Computed values

When F6Mg2V (P4_2/mnm) is calculated with r2SCAN+U, the magnitude of the V quadrupole coupling constant is 1.71 MHz and the highest NQR transition frequency for V is 0.332 MHz.

When Ba2KSe5U (Immm) is calculated with r2SCAN+rVV10, the magnitude of the Ba quadrupole coupling constant is 34.7 MHz and the highest NQR transition frequency for Ba is 17.6 MHz.

We ran r²SCAN on Ta2B (I4/mcm) and found that its magnitude of the B quadrupole coupling constant is 1.33 MHz and its highest NQR transition frequency for B is 0.663 MHz.

When MgNiO2 (P4/mmm) is calculated with r2SCAN+U, the magnitude of the Ni quadrupole coupling constant is 1.79 MHz and the highest NQR transition frequency for Ni is 0.894 MHz.

When Pd3CuAl4 (R3) is calculated with r²SCAN, the magnitude of the Cu quadrupole coupling constant is 0.935 MHz and the highest NQR transition frequency for Cu is 0.468 MHz.

We ran r²SCAN on CaPd2Ag3 (P6/mmm) and found that its magnitude of the Pd quadrupole coupling constant is 61.8 MHz, its highest NQR transition frequency for Pd is 18.6 MHz, its principal component of the electric field gradient at the silver site is 9.75 ×10²¹ V/m² and its EFG asymmetry (Ag) is 0.53.

When CuNb6Ni (I4/mmm) is calculated with r²SCAN, the magnitude of the Cu quadrupole coupling constant is 7.24 MHz and the highest NQR transition frequency for Cu is 3.62 MHz.

We ran r2SCAN+rVV10 on Ag3ThI2Br6 (C2/m) and found that its magnitude of the I quadrupole coupling constant is 786 MHz and its highest NQR transition frequency for I is 224 MHz.

When BaNbRbS4 (P2_1/m) is calculated with r2SCAN+rVV10, the magnitude of the Ba quadrupole coupling constant is 31.7 MHz, the highest NQR transition frequency for Ba is 18.0 MHz, the principal component of the electric field gradient at the niobium site is -4.03 ×10²¹ V/m², the EFG asymmetry (Nb) is 0.23, the magnitude of the Nb quadrupole coupling constant is 31.2 MHz and the highest NQR transition frequency for Nb is 5.17 MHz.

When AlHf2Pd4Zn (P-3m1) is calculated with r²SCAN, the magnitude of the Zn quadrupole coupling constant is 20.0 MHz, the highest NQR transition frequency for Zn is 6.00 MHz, the principal component of the electric field gradient at the aluminum site is 3.90 ×10²¹ V/m², the EFG asymmetry (Al) is 0.00, the magnitude of the Al quadrupole coupling constant is 13.8 MHz and the highest NQR transition frequency for Al is 4.15 MHz.

When LaMoN3 (P4mm) is calculated with r²SCAN, the magnitude of the Mo quadrupole coupling constant is 6.75 MHz and the highest NQR transition frequency for Mo is 2.03 MHz.

We ran r²SCAN on SrLaGe2 (Pmc21) and found that its magnitude of the La quadrupole coupling constant is 43.9 MHz and its highest NQR transition frequency for La is 9.36 MHz.

We ran r²SCAN on NbIr2Cu (I4/mmm) and found that its magnitude of the Cu quadrupole coupling constant is 11.5 MHz and its highest NQR transition frequency for Cu is 5.73 MHz.

We ran r²SCAN on MgPd14Sb (P4/mmm) and found that its magnitude of the Sb quadrupole coupling constant is 42.9 MHz and its highest NQR transition frequency for Sb is 12.9 MHz.

When Mg2NSb (P6_3/mmc) is calculated with r²SCAN, the magnitude of the Sb quadrupole coupling constant is 688 MHz, the highest NQR transition frequency for Sb is 207 MHz, the principal component of the electric field gradient at the nitrogen site is 2.17 ×10²¹ V/m², the EFG asymmetry (N) is 0.00, the magnitude of the N quadrupole coupling constant is 1.07 MHz and the highest NQR transition frequency for N is 0.806 MHz.

When CaRuSb2 (P4/nmm) is calculated with r²SCAN, the magnitude of the Ru quadrupole coupling constant is 36.0 MHz and the highest NQR transition frequency for Ru is 10.8 MHz.

When C11H14OS (P-1) is calculated with r2SCAN+rVV10, the magnitude of the S quadrupole coupling constant is 37.4 MHz and the highest NQR transition frequency for S is 20.5 MHz.

When BCaO5Ta (C2/c) is calculated with r²SCAN, the magnitude of the Ta quadrupole coupling constant is 2030 MHz, the highest NQR transition frequency for Ta is 401 MHz, the principal component of the electric field gradient at the boron site is 0.05 ×10²¹ V/m², the EFG asymmetry (B) is 1, the magnitude of the B quadrupole coupling constant is 0.049 MHz and the highest NQR transition frequency for B is 0.028 MHz.

When BiFO2Sr (P2_1/m) is calculated with r²SCAN, the magnitude of the Bi quadrupole coupling constant is 614 MHz, the highest NQR transition frequency for Bi is 100 MHz, the principal component of the electric field gradient at the fluorine site is 1.06 ×10²¹ V/m² and the EFG asymmetry (F) is 0.40.

We ran r²SCAN on CuGeHo (P6_3mc) and found that its magnitude of the Ge quadrupole coupling constant is 16.9 MHz and its highest NQR transition frequency for Ge is 2.82 MHz.

When Al3CuLa4O12 (Im-3m) is calculated with r²SCAN, the magnitude of the Cu quadrupole coupling constant is 0.090 MHz, the highest NQR transition frequency for Cu is 0.045 MHz, the principal component of the electric field gradient at the aluminum site is -0.33 ×10²¹ V/m², the EFG asymmetry (Al) is 0.00, the magnitude of the Al quadrupole coupling constant is 1.16 MHz and the highest NQR transition frequency for Al is 0.349 MHz.

We ran r²SCAN on MoRh6Sc (P4/mmm) and found that its magnitude of the Mo quadrupole coupling constant is 0.073 MHz and its highest NQR transition frequency for Mo is 0.022 MHz.

When Cs2PbBr2Cl4 (I4/mmm) is calculated with r2SCAN+rVV10, the magnitude of the Cl quadrupole coupling constant is 33.3 MHz and the highest NQR transition frequency for Cl is 16.7 MHz.

We ran r²SCAN on BiHfPd2 (P4/mmm) and found that its magnitude of the Pd quadrupole coupling constant is 123 MHz, its highest NQR transition frequency for Pd is 36.8 MHz, its principal component of the electric field gradient at the bismuth site is -47.1 ×10²¹ V/m², its EFG asymmetry (Bi) is 0.00, its magnitude of the Bi quadrupole coupling constant is 481 MHz and its highest NQR transition frequency for Bi is 80.2 MHz.

We ran r2SCAN+U on FeLaO6TiZn (Pc) and found that its magnitude of the Zn quadrupole coupling constant is 34.6 MHz, its highest NQR transition frequency for Zn is 9.92 MHz, its principal component of the electric field gradient at the iron site is -3.50 ×10²¹ V/m², its EFG asymmetry (Fe) is 0.33, its principal component of the electric field gradient at the titanium site is -4.86 ×10²¹ V/m² and its EFG asymmetry (Ti) is 0.71.

When LiSr2AlSi2 (Ibam) is calculated with r²SCAN, the magnitude of the Sr quadrupole coupling constant is 17.7 MHz, the highest NQR transition frequency for Sr is 2.71 MHz, the principal component of the electric field gradient at the aluminum site is 0.79 ×10²¹ V/m², the EFG asymmetry (Al) is 0.70, the magnitude of the Al quadrupole coupling constant is 2.79 MHz and the highest NQR transition frequency for Al is 0.777 MHz.

We ran r²SCAN on Mo6TaV2 (P-1) and found that its magnitude of the V quadrupole coupling constant is 0.642 MHz and its highest NQR transition frequency for V is 0.126 MHz.

When Cs2NiS4W (Fddd) is calculated with r2SCAN+rVV10, the magnitude of the Ni quadrupole coupling constant is 10.0 MHz, the highest NQR transition frequency for Ni is 5.05 MHz, the principal component of the electric field gradient at the tungsten site is -30.0 ×10²¹ V/m², the EFG asymmetry (W) is 0.20, the principal component of the electric field gradient at the sulfur site is -2.95 ×10²¹ V/m² and the EFG asymmetry (S) is 0.49.

When BiGa2Sr (P2_1/m) is calculated with r2SCAN+rVV10, the magnitude of the Bi quadrupole coupling constant is 789 MHz and the highest NQR transition frequency for Bi is 126 MHz.

We ran r²SCAN on Sr2Fe3O3S2 (Pbam) and found that its magnitude of the S quadrupole coupling constant is 4.65 MHz and its highest NQR transition frequency for S is 2.33 MHz.

When NaLi2AlF6 (R3) is calculated with r²SCAN, the magnitude of the Al quadrupole coupling constant is 0.033 MHz and the highest NQR transition frequency for Al is 0.010 MHz.

We ran r²SCAN on CaMnOSe (Cmc21) and found that its magnitude of the Mn quadrupole coupling constant is 71.9 MHz, its highest NQR transition frequency for Mn is 20.9 MHz, its principal component of the electric field gradient at the oxygen site is 2.34 ×10²¹ V/m², its EFG asymmetry (O) is 0.54, its magnitude of the O quadrupole coupling constant is 1.45 MHz and its highest NQR transition frequency for O is 0.413 MHz.